## MgZnO2 (Pmc21) with Mo on 3.12% of the Mg sites (6.6×10²⁰ cm⁻³), ordered alloy, periodic array of neutral dopants, at the undoped r2SCAN lattice, site symmetry 1, no spin-orbit coupling
LAK on r2SCAN geometries results
remark: not checked against measurements; another form is close in energy, and other methods may prefer it
doping-induced valence band edge shift (aligned at the host cores): -0.014 eV
VBM spectral weight: 91 %
Mo character at the top of the valence band: 0.1 %
valence-band-edge spin splitting ΔEv (minority − majority): 0.005 eV
EC(doped) − EC(undoped) with the host cores aligned: -0.002 eV
unfolded weight at the conduction band edge Ec: 78 %